Computed values

Calculations on cubic RhCuCs2F6 in Fm-3m with HLE17 yield a mean electron effective mass of 1.43 m_e.
Calculations on N in P63/mmc (+2% biaxial strain in the (0001) plane) with PBEsol+D3 yield a mean electron effective mass of 1.88 m_e.
With WC, we obtain for NaFeAlH6 in P312 a mean electron effective mass of 1.11 m_e.
Calculations on triclinic C18H4Br4N4S4 in P-1 (pressurized to 2 GPa) with r2SCAN+D3(BJ) (remark: doubtful: the cell isn't fully relaxed) yield a mean electron effective mass of 0.90 m_e.
With PBEsol, we obtain for BaTiO3 in Amm2 a mean electron effective mass of 0.68 m_e. When BaTiO3 (P4mm) is measured, the electron mass is 6.5 m_e.
Calculations on Ge2N2O in Cmc21 (+2% uniaxial strain along [010]) with PBEsol yield a mean electron effective mass of 0.31 m_e.
With MS0, we obtain for C2As2F12N2Te4 in P21/c (at 2 GPa) a mean electron effective mass of 1.98 m_e.
Calculations on CuC2N3 in Pnma with PBEsol (remark: doubtful) yield a mean electron effective mass of 0.70 m_e.